La$_3$PdIn$_{11}$ [P4/mmm, No. 123], neutral indium vacancy defect (site 3 of 4), 30-atom cell, from the pure elements
functional: PBEsol
formation energy: 1.20 eV

SrPdAg$_4$ [P$\bar{6}$m2, No. 187], neutral silver antisite on the palladium site, 36-atom cell, from the pure elements
functional: HSE06
remark: doubtful: it includes the strain energy of another functional's geometry
formation energy: 0.81 eV

ScGa$_3$Al$_2$N$_6$ [R3, No. 146], neutral gallium interstitial, 48-atom cell, from the pure elements
functional: r2SCAN+rVV10
formation energy: 7.66 eV

AcPtI, neutral actinium vacancy defect in a sheet, 24-atom cell, from the pure elements
functional: MACE-MPA-0 (machine-learned potential)
formation energy: 3.54 eV

ordered Ga$_{0.75}$Al$_{0.25}$P$_{0.625}$As$_{0.375}$ [Pm, No. 6], neutral phosphorus interstitial, 32-atom cell, from the pure elements
functional: PBEsol
formation energy: 2.62 eV

CsH [P$\bar{6}$m2, No. 187], neutral lithium interstitial, 36-atom cell, Cs-rich
functional: PET-OMat-S+D3(BJ) (machine-learned potential)
formation energy: 0.05 eV

Ni2AuZn [P4/mmm], neutral Au-on-Zn antisite, 32-atom cell, from the pure elements
functional: SevenNet-0 (machine-learned potential)
formation energy: 0.77 eV

Zr2NbAu [P4/mmm], neutral Au-on-Nb antisite, 32-atom cell, from the pure elements
functional: r2SCAN+D3(BJ)-ATM
formation energy: -0.78 eV

Ag5Al7 [Pm], neutral Ag vacancy (site 2 of 5), 24-atom cell, Al-rich
functional: PET-MAD-S 1.6 (machine-learned potential)
formation energy: 0.66 eV

ordered Cd$_{0.25}$Zn$_{0.75}$Te [P$\bar{4}$m2, No. 115], neutral hydrogen interstitial, 32-atom cell, from the pure elements
functional: r2SCAN
formation energy: 2.02 eV

Ba2Cd2Sb3 [C2/m], neutral Cd vacancy (site 2 of 2), 28-atom cell, from the pure elements
functional: rev-vdW-DF2
remark: doubtful: it includes the strain energy of another functional's geometry
formation energy: 1.29 eV

CdZn$_2$S$_2$Se [R3m, No. 160], neutral zinc vacancy defect (next to 4 S), 24-atom cell, from the pure elements
functional: PBEsol
formation energy: 3.55 eV

Ge6S3SeTe2 [P1], neutral S vacancy (5-fold site), 24-atom cell, from the pure elements
functional: HSE06
remark: doubtful: it includes the strain energy of another functional's geometry
formation energy: 1.58 eV

Cu2RhSe4 [P2/m], neutral Se vacancy (next to 2 Cu and 2 Rh), 28-atom cell, from the pure elements
functional: PBEsol
formation energy: 2.05 eV

YCuAl$_2$ [C2/m, No. 12], neutral yttrium vacancy defect (20-fold site), 36-atom cell, from the pure elements
functional: r2SCAN+rVV10
formation energy: 4.05 eV

Ca$_2$Ag$_3$AlSn$_4$ [P$\bar{4}$m2, No. 115], neutral silver interstitial, 30-atom cell, from the pure elements
functional: PBEsol
formation energy: 1.25 eV

ZrSi$_3$O$_8$ [Cmmm, No. 65], neutral silicon vacancy defect (site 2 of 2), 24-atom cell, from the pure elements
functional: SCAN+rVV10
remark: doubtful: it includes the strain energy of another functional's geometry
formation energy: 12.74 eV

GdCo$_2$Si$_2$ [I4/mmm, No. 139], neutral cobalt vacancy defect, 40-atom cell, from the pure elements
functional: r2SCAN
formation energy: 1.81 eV

AgSnSb [F$\bar{4}$3m, No. 216], neutral hydrogen interstitial, 24-atom cell, from the pure elements
functional: PBEsol+SOC
formation energy: 0.96 eV

TlCuMnSe$_2$ [I$\bar{4}$m2, No. 119], neutral selenium vacancy defect, 25-atom cell, from the pure elements
functional: TM
remark: not the ground state; doubtful: it includes the strain energy of another functional's geometry
formation energy: 3.28 eV

RuCu$_2$O$_5$ [C2/m, No. 12], neutral copper antisite on the ruthenium site, 32-atom cell, from the pure elements
functional: r2SCAN+SOC
remark: doubtful: it includes the strain energy of another functional's geometry
formation energy: 3.40 eV

Na$_2$LiRhH$_6$ [P$\bar{3}$m1, No. 164], neutral lithium antisite on the sodium site, 60-atom cell, from the pure elements
functional: r2SCAN
formation energy: 0.01 eV

In2GaAlP4 [Pm], neutral P vacancy (site 3 of 8), 32-atom cell, from the pure elements
functional: r2SCAN
formation energy: 4.05 eV

Hf$_9$In$_2$Al [P4/mmm, No. 123], neutral aluminum antisite on the indium site, 24-atom cell, from the pure elements
functional: r2SCAN+SOC
remark: doubtful: it includes the strain energy of another functional's geometry
formation energy: -0.19 eV

InGaAl5P7 [#160], neutral missing Al atom (V_Al) (site 2 of 5), supercell size: 42 atoms, reference: pure elements
functional: PBEsol
formation energy: 3.15 eV

BaPtAl$_6$ [P4/mmm, No. 123], neutral platinum vacancy defect, 32-atom cell, from the pure elements
functional: HSE06
remark: doubtful: it includes the strain energy of another functional's geometry
formation energy: 4.54 eV

TiSn$_3$S$_8$ [P3m1, No. 156], neutral sulfur vacancy defect (site 1 of 8), 48-atom cell, from the pure elements
functional: PET-OMat-S+D3(BJ) (machine-learned potential)
formation energy: 2.32 eV

Co$_7$Ge [Pmm2, No. 25], neutral cobalt antisite on the germanium site, 32-atom cell, Ge-rich
functional: PBEsol
formation energy: 0.35 eV

Mg$_4$Pt$_2$Ag [R$\bar{3}$m, No. 166], neutral hydrogen interstitial, 28-atom cell, from the pure elements
functional: r2SCAN+SOC
remark: doubtful: it includes the strain energy of another functional's geometry
formation energy: -0.06 eV

Rb5H3Cl2 [C2/m], neutral Rb vacancy (12-fold site), 30-atom cell, from the pure elements
functional: PET-OMat-S (machine-learned potential)
formation energy: 1.75 eV

Ga$_7$P$_2$As$_4$Sb [Cm, No. 8], neutral gallium antisite on the arsenic site (site 4 of 4), 42-atom cell, from the pure elements
functional: LDA
remark: doubtful: it includes the strain energy of another functional's geometry
formation energy: 1.83 eV

Ga2Al2P3As [P3m1], neutral P-on-Al antisite (next to 4 P), 32-atom cell, from the pure elements
functional: HSE06
remark: doubtful: it includes the strain energy of another functional's geometry
formation energy: 3.39 eV